Q: What does PBEsol give for Sc2FeCo3 [R-3m] (+1.6% biaxial strain in the (0001) plane)?
A: The cell parameter a is 4.952 angstrom, the theoretical density is 6.686 g/cm^3, the avg. NN distance rNN is 2.490 angstrom, the shortest Fe–neighbor distance in the first coordination shell is 2.366 angstrom and the maximum distance from Fe to its first-shell neighbors is 2.366 angstrom.

Task: estimate the MACE-MPA-0 (machine-learned potential) result for LaCu3O4 [Pm-3n] (remark: without LO-TO splitting).
Answer: ω_max(Γ) 489 cm-1

Q: What does PET-OMat-S (machine-learned potential) give for Sc4PtCu2Ga [R-3m, no. 166] (remark: without LO-TO splitting)?
A: The ω_max(Γ) is 236 cm-1.

Q: What does PBEsol give for AgIn3Sb3 [I4mm, no. 107]?
A: The volume is 24.5 Å³/atom.

Task: estimate the PBEsol result for Y5HfN6 [C2/m, no. 12] (at 15 GPa).
Answer: density of states within about 0.4 eV of the Fermi energy 0.115 states/eV per atom

Task: estimate the HSE06 result for SrMg2NiF8 [P2/m].
Answer: calculated E_gap 6.37 eV

Task: estimate the rev-vdW-DF2 result for h-BN (-1.5% biaxial strain in the (0001) plane).
Answer: conduction-band effective mass 0.52 m_0

Q: What does MS2 give for BaSrRh2O6 [P3m1, no. 156] (remark: doubtful: it includes the strain energy of another functional's geometry)?
A: The formation energy is -1.85 eV per atom.

Q: What does MS-B86bl give for Au2PSe [R-3m, no. 166] (remark: doubtful: it includes the strain energy of another functional's geometry)?
A: The formation energy is 0.18 eV per atom.

Q: What does PBEsol give for TlInCdGeSe4 [I222, no. 23]?
A: The volume is 25.9 Å³/atom.

Q: What does r2SCAN-L give for LiO2 [Pa-3] (at 5 GPa)?
A: The density of states within about 0.4 eV of the Fermi energy is 1.178 states/eV per atom.

Task: estimate the r2SCAN+D3(BJ) result for Pt3SeS3Te2 [P3m1, no. 156] (P3m1 order with 67% unlike pairs).
Answer: cell parameter a 3.764 angstrom, length of lattice vector c 14.92 angstrom, theoretical density 9.214 g/cm^3 and avg. NN distance rNN 2.506 angstrom